ordered Ga0.75Al0.25As0.5P0.5 (P1), substitutional Ge impurity at the Ga site (site 3 of 3), sublattice concentration 1/12
functional: PBEsol
substitution energy E_sub: 1.51 eV

willemite-II trisilicon tetranitride, substitutional Ce impurity at the Si site, sublattice concentration 1/12
functional: PBEsol
a: 6.588 Å
average of the 4 shortest interatomic distances from the doping site: 2.174 Å
lattice volume change on a per-atom basis: 6.242 %

ordered MoSSe0.5Te0.5 (Cm)
functional: PBE+D3(BJ)
E_f: -0.72 eV per atom

HfMoN2 (P3m1), substitutional Zr impurity at the Hf site, sublattice concentration 1/9
functional: SevenNet-l3i5 (machine-learned potential)
substitution energy E_sub: 0.21 eV

ordered In0.5Ga0.5TlSe2(110) slab (P2/m), t_film = 17.0 Å
functional: PBEsol
surface energy: 0.26 J m⁻²

NaLuO2(001) slab (I41/amd), t_film = 10.1 Å
functional: PBE0@PBE
calculated bandgap: 5.16 eV

cuprite red copper oxide(111) slab, t_film = 7.5 Å
functional: LDA
surface energy: 1.22 J m⁻²

rutile HfO2 (P42/mnm), (100) surface, 12.0 Å film
functional: LDA
remark: doubtful: it includes the strain energy of another functional's geometry
surface energy: 1.64 J m⁻²

BaSrTi2O6 (R3m)
functional: revPBE
volume: 13.2 Å³ per atom

LiCuInGaO4 (P3m1)
functional: PBE
ρ_calc: 5.228 g/cm³
mean nearest-neighbor separation: 1.890 Å
a: 3.183 Å
cell parameter along the c axis: 11.55 Å
mean separation ⟨d⟩ between copper and its 2 closest neighbors: 1.857 Å
mean separation ⟨d⟩ between lithium and its 2 closest neighbors: 1.773 Å

CrB-type vanadium monoboride(001) slab, t_film = 7.4 Å
functional: PBE
mean nearest-neighbor separation: 1.972 Å
slab thickness between the outermost nuclei: 5.834 Å
minimum interatomic distance: 1.740 Å

Ti2CN (R-3m), neutral N-on-C antisite, under +1.5% of biaxial strain in the (0001) plane ({111} on the underlying cubic axes), 28-atom cell, from the pure elements
functional: PET-OMat-S (machine-learned potential)
defect formation enthalpy ΔHf: -1.75 eV

W3MoTe8 (Pmm2), Bi substituting for Te (site 3 of 4), 1 in 16
functional: vdW-DF-C09
calculated max. energy gap near EF: 0.546 eV
calculated E_LUMO − E_HOMO: 0.000 eV

Ga4Al2AsP5 (P1)
functional: HSE06@PBE
calculated bandgap: 2.22 eV

ScTaFe2 (Fm-3m), (110) surface, 8.6 Å film
functional: LDA (VWN)
remark: doubtful
DOS near EF (about ±0.2 eV): 1.111 states/eV per atom

SnBiSbTe4 (R3m)
functional: r2SCAN+rVV10
me*: 0.15 m_e

MoSSe (Cm), neutral Mo vacancy defect (next to 2 S and 4 Se), supercell size: 24 atoms, reference: pure elements
functional: r2SCAN+D3(BJ)
defect formation enthalpy ΔHf: 5.58 eV

CoCuSi2, (010) thin film, thickness t ≈ 12 Å (ordered-cell indices), Li substitution at the outermost Cu sites
functional: LDA
DOS near EF (about ±0.2 eV): 0.429 states/eV per atom

21R-carborundum (R3m), substitutional B impurity at the C site (site 5 of 7), B doping level: 14.3%
functional: PBE
calculated E_LUMO − E_HOMO: 0.000 eV

ZrSnSe4 (C2/m), 2D sheet, 1L
functional: LDA
E_f: -0.73 eV per atom

α-SnSe (Pnma), sheet, 3 layers
functional: rVV10
cleavage energy Ecl: 0.53 J m⁻²

ordered Mg0.8Zn0.2S0.6Se0.4 (Cm)
functional: r²SCAN
a: 6.961 Å
b-axis length: 20.34 Å
cell parameter along the c axis: 4.031 Å
ρ_calc: 2.974 g/cm³
mean nearest-neighbor separation: 2.435 Å
mean separation ⟨d⟩ between magnesium and its 4 closest neighbors: 2.500 Å

NaSbO2 (sodium metaantimonite) (C2/c)
functional: TPSS
harmonic mean of the directional hole effective masses: 0.918 m_e

ordered Hf0.5Ti0.5NCl (P21/m)
functional: PBE+D3(BJ)
E_f: -1.74 eV per atom